First-principles data

crystal; symmetry; method; remark; highest optical phonon frequency at Γ [1/cm]
S₅SnZn₄; I4/mmm; PBEsol; without LO-TO splitting; 316